Computed values

* LaBiAl2O6 (P42/mcm): PBEsol (remark: doubtful: it includes the strain energy of another functional's geometry) energy per atom referenced to the I-42m atomic arrangement 2.495 meV per atom